Computed values

| crystal | space group | case | functional | result |
|---|---|---|---|---|
| Cl2S2V | #2 | - | r2SCAN+D4 | compression modulus 25 GPa |
| (110)-oriented AgPd8 surface | #139 | - | DFT (r2SCAN) | surface energy 1.63 J m-2 |
| Mn2O5Sc | #63 | V_O^0 | DFT (r2SCAN) | change in total cell magnetization due to one vacancy 0.33 μB |
| V4Mo3Al | Im-3m | - | DFT (r2SCAN) | formation energy from the elements -0.19 eV/atom |